Within PBEsol on HSE06 geometries, the model's only N atom bonded to three Al and one Si in the amorphous Si3N4 in a stack of non-crystalline Al2O3 layer over a non-crystalline Si3N4 underlayer (remark: atoms' shifts narrowly missed their lab check; one small model of the interface) is found to have an initial-state N 1s binding-energy shift (relative to the mean line inside the amorphous Si3N4) of -0.02 eV.
Within PBEsol on HSE06 geometries, the model's only N atom bonded to four Si in the amorphous Si3N4 in a stack of Si3N4 on polar-face GaN (remark: atoms' shifts narrowly missed their lab check; one small model of the interface; includes this model's interface dipole) is found to have an initial-state N 1s binding-energy shift (relative to the mean line inside the GaN) of -0.65 eV.
The model's only N atom bonded to two Ga, one Al and one H in the Al0.25Ga0.75N in a stack of SiO2 on the polar faces of Al0.25Ga0.75N was studied in PBEsol on HSE06 geometries (remark: atoms' shifts narrowly missed their lab check; one small model of the interface), where its initial-state N 1s binding-energy shift (relative to the mean line inside the Al0.25Ga0.75N) equals 0.15 eV.
The model's only N atom bonded to four Ta and one Hf in the electrode in a stack of monoclinic HfO2(001) between TaN(001) electrodes was studied in PBEsol on r²SCAN geometries (remark: atoms' shifts narrowly missed their lab check; one small model of the interface; the stack has a lower, rebuilt form), where its initial-state N 1s binding-energy shift (relative to the mean line inside the electrode) equals -0.30 eV.